r²SCAN gives an In atom (bonded to 6 O; to 5 O without the defect; 3.55 Å from the defect) at an O vacancy holding one H (charge +1; as H on metal; the missing O was bonded to 4 In; nearest metals In at 2.1 Å, In at 2.1 Å, In at 2.4 Å, In at 2.5 Å and In at 3.6 Å) in amorphous In-Zn-O with In:Zn = 1:1 (remark: not checked against measurements; a learned potential made the glass; without the cell's charged background, about 0.2 eV higher per unit of positive charge; with the core hole its sign may differ) an initial-state In 1s binding-energy shift (relative to its element's mean in the defect-free film) of 0.24 eV and an initial-state In 1s binding-energy shift (relative to the same atom without the defect) of -0.01 eV. r²SCAN predicts that an In atom (bonded to 5 O; 3.50 Å from the defect) at an O vacancy holding one H (charge +1; as H on metal; the missing O was bonded to 1 In, 1 Ga and 2 Zn; nearest metals Ga at 1.9 Å, Zn at 2.1 Å, Zn at 2.5 Å, In at 2.6 Å and Ga at 3.5 Å) in amorphous InGaZnO4 (cooled at 3 K/ps) (remark: not checked against measurements; a learned potential made the glass; without the cell's charged background, about 0.2 eV higher per unit of positive charge; with the core hole its sign may differ) has an initial-state In 1s binding-energy shift (relative to its element's mean in the defect-free film) of -0.04 eV and an initial-state In 1s binding-energy shift (relative to the same atom without the defect) of 0.10 eV. r²SCAN gives an In atom (bonded to 5 O; to 6 O without the defect; 2.38 Å from the defect) at an O vacancy (charge +2; the missing O was bonded to 2 In and 1 Zn; nearest metals Zn at 2.1 Å, In at 2.4 Å, In at 2.4 Å, Zn at 3.0 Å and In at 3.3 Å) in amorphous In-Ga-Zn oxide (In:Ga:Zn = 5:1:6) (remark: not checked against measurements; a learned potential made the glass; includes a lasting rearrangement of the glass; without the cell's charged background, about 0.2 eV higher per unit of positive charge; with the core hole its sign may differ) an initial-state In 1s binding-energy shift (relative to its element's mean in the defect-free film) of 0.52 eV and an initial-state In 1s binding-energy shift (relative to the same atom without the defect) of 0.28 eV. r²SCAN gives an In atom (bonded to 5 O and 1 H; to 6 O without the defect; 2.13 Å from the defect) at an O vacancy holding one H (charge +1; as H on metal; the missing O was bonded to 3 In and 1 Zn; nearest metals Zn at 1.8 Å, In at 2.1 Å, In at 2.3 Å, In at 2.6 Å and In at 3.4 Å) in amorphous In-Zn-O with In:Zn = 2:1 (remark: not checked against measurements; a learned potential made the glass; without the cell's charged background, about 0.2 eV higher per unit of positive charge; with the core hole its sign may differ) an initial-state In 1s binding-energy shift (relative to its element's mean in the defect-free film) of -0.15 eV and an initial-state In 1s binding-energy shift (relative to the same atom without the defect) of 0.30 eV. r²SCAN predicts that an In atom (bonded to 6 O; to 5 O without the defect; 2.77 Å from the defect) at interstitial H (charge +1; as a hydroxyl; nearest metals Zn at 2.5 Å, Zn at 2.7 Å, Ga at 2.8 Å, In at 2.8 Å and In at 2.9 Å) in amorphous mixed oxide of indium, gallium and zinc in the atomic proportions 2:2:1 (remark: not checked against measurements; a learned potential made the glass; without the cell's charged background, about 0.2 eV higher per unit of positive charge; with the core hole its sign may differ) has an initial-state In 1s binding-energy shift (relative to its element's mean in the defect-free film) of 0.03 eV and an initial-state In 1s binding-energy shift (relative to the same atom without the defect) of 0.40 eV. r²SCAN predicts that an In atom (bonded to 5 O; 3.72 Å from the defect) at an O vacancy holding one H (charge +1; as H on metal; the missing O was bonded to 3 In and 1 Zn; nearest metals Zn at 1.7 Å, In at 2.2 Å, In at 2.5 Å, In at 2.6 Å and In at 3.4 Å) in amorphous mixed oxide of indium, gallium and zinc in the atomic proportions 3:1:2 (remark: not checked against measurements; a learned potential made the glass; includes a lasting rearrangement of the glass; without the cell's charged background, about 0.2 eV higher per unit of positive charge; with the core hole its sign may differ) has an initial-state In 1s binding-energy shift (relative to its element's mean in the defect-free film) of 0.44 eV and an initial-state In 1s binding-energy shift (relative to the same atom without the defect) of -0.10 eV. r²SCAN predicts that an In atom (bonded to 6 O; 3.50 Å from the defect) at an O vacancy holding two H (charge +2; as one H on metal and a hydroxyl; the missing O was bonded to 1 In and 2 Ga; nearest metals Ga at 1.8 Å, Ga at 1.9 Å, In at 2.4 Å, Ga at 3.4 Å and In at 3.8 Å) in amorphous In-Ga-O with In:Ga = 1:1 (remark: not checked against measurements; a learned potential made the glass; without the cell's charged background, about 0.2 eV higher per unit of positive charge; with the core hole its sign may differ) has an initial-state In 1s binding-energy shift (relative to its element's mean in the defect-free film) of -0.26 eV and an initial-state In 1s binding-energy shift (relative to the same atom without the defect) of 0.01 eV. r²SCAN gives an In atom (bonded to 5 O; 3.77 Å from the defect) at an O vacancy holding two H (charge +2; as one H on metal and a hydroxyl; the missing O was bonded to 3 In; nearest metals In at 2.1 Å, In at 2.5 Å, Zn at 2.8 Å, In at 2.9 Å and Zn at 3.4 Å) in amorphous In-Ga-Zn oxide (In:Ga:Zn = 4:2:3) (remark: not checked against measurements; a learned potential made the glass; without the cell's charged background, about 0.2 eV higher per unit of positive charge; with the core hole its sign may differ) an initial-state In 1s binding-energy shift (relative to its element's mean in the defect-free film) of 0.34 eV and an initial-state In 1s binding-energy shift (relative to the same atom without the defect) of 0.20 eV. r²SCAN gives an In atom (bonded to 5 O and 1 H; to 5 O without the defect; 2.20 Å from the defect) at an O vacancy holding one H (charge -1; as H on metal; the missing O was bonded to 1 In, 2 Ga and 1 Zn; nearest metals Ga at 1.3 Å, In at 1.7 Å, Zn at 2.7 Å, Ga at 3.1 Å and Zn at 3.3 Å) in amorphous mixed oxide of indium, gallium and zinc in the atomic proportions 2:1:3 (remark: not checked against measurements; a learned potential made the glass; metals trap two of the electrons, and in HSE06 such forms are almost never as stable as charge +1; without the cell's charged background, about 0.2 eV higher per unit of positive charge; with the core hole its sign may differ) an initial-state In 1s binding-energy shift (relative to its element's mean in the defect-free film) of 0.10 eV and an initial-state In 1s binding-energy shift (relative to the same atom without the defect) of -0.06 eV. r²SCAN predicts that an In atom (bonded to 6 O; 3.66 Å from the defect) at an O vacancy holding one H (charge -1; as H on metal; the missing O was bonded to 3 In; nearest metals In at 1.4 Å, In at 1.9 Å, In at 2.3 Å, In at 3.1 Å and In at 3.8 Å) in In₂O₃ with an amorphous structure (remark: not checked against measurements; a learned potential made the glass; metals trap two of the electrons, and in HSE06 such forms are almost never as stable as charge +1; without the cell's charged background, about 0.2 eV higher per unit of positive charge; with the core hole its sign may differ) has an initial-state In 1s binding-energy shift (relative to its element's mean in the defect-free film) of 0.04 eV and an initial-state In 1s binding-energy shift (relative to the same atom without the defect) of 0.00 eV. r²SCAN gives an In atom (bonded to 6 O; 3.58 Å from the defect) at an O vacancy (charge +2; the missing O was bonded to 1 In and 2 Ga; nearest metals In at 2.1 Å, Ga at 2.6 Å, Ga at 2.7 Å, Zn at 3.2 Å and In at 3.3 Å) in amorphous mixed oxide of indium, gallium and zinc in the atomic proportions 2:1:1 (remark: not checked against measurements; a learned potential made the glass; without the cell's charged background, about 0.2 eV higher per unit of positive charge; with the core hole its sign may differ) an initial-state In 1s binding-energy shift (relative to its element's mean in the defect-free film) of -0.47 eV and an initial-state In 1s binding-energy shift (relative to the same atom without the defect) of -0.36 eV. r²SCAN gives an In atom (bonded to 6 O; 3.67 Å from the defect) at an O vacancy holding one H (charge -1; as H on metal; the missing O was bonded to 3 In and 1 Ga; nearest metals Ga at 1.7 Å, In at 2.4 Å, In at 2.6 Å, In at 2.9 Å and In at 3.4 Å) in amorphous mixed oxide of indium, gallium and zinc in the atomic proportions 3:1:1 (remark: not checked against measurements; a learned potential made the glass; it may ionize in a larger cell; metals trap two of the electrons, and in HSE06 such forms are almost never as stable as charge +1; includes a lasting rearrangement of the glass; without the cell's charged background, about 0.2 eV higher per unit of positive charge; with the core hole its sign may differ) an initial-state In 1s binding-energy shift (relative to its element's mean in the defect-free film) of -0.51 eV and an initial-state In 1s binding-energy shift (relative to the same atom without the defect) of -0.48 eV. r²SCAN predicts that an In atom (bonded to 5 O; 3.41 Å from the defect) at an O vacancy (charge 0; the missing O was bonded to 4 In; nearest metals In at 1.9 Å, In at 2.1 Å, In at 2.3 Å, In at 2.3 Å and In at 3.4 Å) in amorphous mixed oxide of indium, gallium and zinc in the atomic proportions 10:1:1 (remark: not checked against measurements; a learned potential made the glass; with the core hole its sign may differ) has an initial-state In 1s binding-energy shift (relative to its element's mean in the defect-free film) of 0.25 eV and an initial-state In 1s binding-energy shift (relative to the same atom without the defect) of -0.06 eV. r²SCAN predicts that an In atom (with a share of the trapped electrons; neighbours O at 2.12, 2.13, 2.25, 2.40 and 2.57 Å; nearest metal Zn at 2.68 Å; 3.93 Å from the defect) at interstitial H (charge -1; as a hydroxyl; nearest metals Zn at 2.4 Å, In at 2.4 Å, In at 2.8 Å, Zn at 3.0 Å and In at 3.0 Å) in amorphous In-Zn-O with In:Zn = 1:2 (remark: not checked against measurements; a learned potential made the glass; it may ionize in a larger cell; metals trap two of the electrons, and in HSE06 such forms are almost never as stable as charge +1; without the cell's charged background, about 0.2 eV higher per unit of positive charge; with the core hole its sign may differ) has an initial-state In 1s binding-energy shift (relative to its element's mean in the defect-free film) of 0.39 eV and an initial-state In 1s binding-energy shift (relative to the same atom without the defect) of 0.36 eV. r²SCAN gives an In atom (bonded to 4 O and 1 H; to 5 O without the defect; 1.94 Å from the defect) at an O vacancy holding two H (charge 0; as two H on metals; the missing O was bonded to 4 In; nearest metals In at 2.2 Å, In at 2.2 Å, In at 2.2 Å, In at 2.3 Å and In at 3.7 Å) in amorphous mixed oxide of indium, gallium and zinc in the atomic proportions 4:1:1 (remark: not checked against measurements; a learned potential made the glass; includes a lasting rearrangement of the glass; with the core hole its sign may differ) an initial-state In 1s binding-energy shift (relative to its element's mean in the defect-free film) of 0.53 eV and an initial-state In 1s binding-energy shift (relative to the same atom without the defect) of 0.47 eV. r²SCAN gives an In atom (with a share of the trapped electrons; neighbours O at 2.11, 2.13, 2.23, 2.31 and 2.38 Å; nearest metal Ga at 2.78 Å; 1.95 Å from the defect) at an O vacancy (charge 0; the missing O was bonded to 2 In and 1 Ga; nearest metals Ga at 1.6 Å, In at 2.0 Å, In at 2.6 Å, In at 2.9 Å and In at 3.7 Å) in amorphous In-Ga-O with In:Ga = 3:1 (remark: not checked against measurements; a learned potential made the glass; with the core hole its sign may differ) an initial-state In 1s binding-energy shift (relative to its element's mean in the defect-free film) of 0.13 eV and an initial-state In 1s binding-energy shift (relative to the same atom without the defect) of 0.20 eV. r²SCAN gives an In atom (bonded to 4 O; to 5 O without the defect; 2.32 Å from the defect) at an O vacancy (charge +2; the missing O was bonded to 1 In, 1 Ga and 2 Zn; nearest metals Zn at 1.7 Å, In at 2.3 Å, Ga at 2.5 Å, Zn at 3.1 Å and Zn at 3.3 Å) in amorphous mixed oxide of indium, gallium and zinc in the atomic proportions 1:1:2 (remark: not checked against measurements; a learned potential made the glass; includes a lasting rearrangement of the glass; without the cell's charged background, about 0.2 eV higher per unit of positive charge; with the core hole its sign may differ) an initial-state In 1s binding-energy shift (relative to its element's mean in the defect-free film) of 0.59 eV and an initial-state In 1s binding-energy shift (relative to the same atom without the defect) of 0.68 eV. r²SCAN predicts that an In atom (bonded to 5 O; 2.36 Å from the defect) at an O vacancy (charge +2; the missing O was bonded to 2 In and 2 Zn; nearest metals In at 2.4 Å, Zn at 2.5 Å, Zn at 2.5 Å, In at 2.7 Å and Zn at 3.0 Å) in amorphous mixed oxide of indium, gallium and zinc in the atomic proportions 5:1:3 (remark: not checked against measurements; a learned potential made the glass; without the cell's charged background, about 0.2 eV higher per unit of positive charge; with the core hole its sign may differ) has an initial-state In 1s binding-energy shift (relative to its element's mean in the defect-free film) of 0.54 eV and an initial-state In 1s binding-energy shift (relative to the same atom without the defect) of 0.44 eV. r²SCAN predicts that an In atom (with a share of the trapped electrons; neighbours O at 2.16, 2.17, 2.20 and 2.25 Å; H at 2.32 Å; nearest metal In at 2.88 Å; 2.04 Å from the defect) at an O vacancy holding one H (charge -1; as H on metal; the missing O was bonded to 2 In, 1 Ga and 1 Zn; nearest metals Zn at 1.9 Å, In at 2.0 Å, In at 2.5 Å, Ga at 2.6 Å and Zn at 3.2 Å) in amorphous mixed oxide of indium, gallium and zinc in the atomic proportions 2:1:2 (remark: not checked against measurements; a learned potential made the glass; metals trap two of the electrons, and in HSE06 such forms are almost never as stable as charge +1; without the cell's charged background, about 0.2 eV higher per unit of positive charge; with the core hole its sign may differ) has an initial-state In 1s binding-energy shift (relative to its element's mean in the defect-free film) of 0.50 eV and an initial-state In 1s binding-energy shift (relative to the same atom without the defect) of 0.32 eV. r²SCAN gives an In atom (bonded to 5 O; 3.16 Å from the defect) at an O vacancy holding one H (charge +1; as H on metal; the missing O was bonded to 1 In and 2 Ga; nearest metals Ga at 1.9 Å, Ga at 2.0 Å, In at 2.3 Å, In at 3.3 Å and Ga at 3.5 Å) in amorphous In-Ga-O with In:Ga = 1:2 (remark: not checked against measurements; a learned potential made the glass; without the cell's charged background, about 0.2 eV higher per unit of positive charge; with the core hole its sign may differ) an initial-state In 1s binding-energy shift (relative to its element's mean in the defect-free film) of 0.36 eV and an initial-state In 1s binding-energy shift (relative to the same atom without the defect) of 0.09 eV. r²SCAN predicts that an In atom (bonded to 6 O; 3.83 Å from the defect) at interstitial H (charge -1; as a hydroxyl; nearest metals Ga at 2.3 Å, In at 2.6 Å, Ga at 2.7 Å, In at 3.0 Å and Ga at 3.5 Å) in amorphous In-Ga-O with In:Ga = 2:1 (remark: not checked against measurements; a learned potential made the glass; it may ionize in a larger cell; metals trap two of the electrons, and in HSE06 such forms are almost never as stable as charge +1; includes a lasting rearrangement of the glass; without the cell's charged background, about 0.2 eV higher per unit of positive charge; with the core hole its sign may differ) has an initial-state In 1s binding-energy shift (relative to its element's mean in the defect-free film) of -0.34 eV and an initial-state In 1s binding-energy shift (relative to the same atom without the defect) of -0.09 eV. r²SCAN predicts that an In atom (bonded to 5 O; 3.67 Å from the defect) at interstitial H (charge -1; as H on metal; nearest metals Ga at 1.6 Å, Ga at 2.4 Å, Ga at 2.7 Å, Ga at 2.8 Å and Zn at 3.4 Å) in amorphous mixed oxide of indium, gallium and zinc in the atomic proportions 1:2:1 (remark: not checked against measurements; a learned potential made the glass; usually not the lowest form at this charge; without the cell's charged background, about 0.2 eV higher per unit of positive charge; with the core hole its sign may differ) has an initial-state In 1s binding-energy shift (relative to its element's mean in the defect-free film) of -0.47 eV and an initial-state In 1s binding-energy shift (relative to the same atom without the defect) of 0.02 eV.